| Crystal | Symmetry | Case | Theory | Remark | Result |
|---|---|---|---|---|---|
| TaTi3Si4 | Pmmm | +2.4% biaxial strain in the (100) plane, other dimensions held | DFT-LDA | - | calculated Eg 0.0 eV |
| sulvanite-type Cu3S4Ta | - | - | DFT-LDA | - | harmonic average of the effective mass of holes over crystal directions 0.711 mₑ |
| Mg2ZnO3 | P-6m2 | -0.5% biaxial strain in the (0001) plane | HSE06@PBE | - | calculated Eg 3.7 eV |
| Co2Fe2NiPd | P4/mmm | - | TPSS | - | total magnetic moment per atom 1.7 μ_B/atom |
| C2SiW | P3m1 | uniaxial strain ε = -0.5% along [11-20] | GGA-PBEsol | - | a 3.092 Å; unit cell dimension c 16.67 Å; mass per unit volume 8.542 g/cc; ⟨dNN⟩ 1.932 Å; distance from tungsten to the closest atom in its first coordination shell 2.012 Å; maximum first-shell W–neighbour separation r_max 2.126 Å |
| FeZn3C4 | Immm | - | GGA-PBEsol | - | density of states N(E) averaged over approximately EF ± 0.2 eV 0.291 states/eV per atom |
| CoMnNiRu | Pmmm | - | r²SCAN | - | density of states N(E) averaged over approximately EF ± 0.2 eV 1.070 states/eV per atom; average vF 2.923 10⁵ m/s; spin polarization P close to the Fermi level -2.37 %; largest local spin magnetic moment μ_spin 3.516 μB |
| WCo7 | Pmm2 | on the lattice of FeCo7 | GGA-PBE | - | ⟨dNN⟩ 2.435 Å; ⟨d⟩ from the W site to its 12 NNs 2.535 Å |
| S3SeVW | P3m1 | - | PBE+D3(BJ) | - | ΔEf -0.9 eV atom⁻¹ |
| ordered MnZr0.5Ti0.5O3 | R3 | biaxially strained by +1.2% in the (0001) plane | GGA-PBEsol | not the ground state | out-of-plane strain ε⊥ for the (0001) orientation -1.167 % |
| Fe7Ni | C2/m | uniaxial strain ε = +0.8% along [100] | EAM (force field) | - | elastic strain energy 0.767 meV per atom; stress along the uniaxial loading direction (positive for tension) 2.634 GPa |
| ordered TlGaSe0.5Te1.5 | Fmm2 | uniaxial strain ε = -0.75% along [100] | DFT-LDA | - | volume 28 Å³ per atom |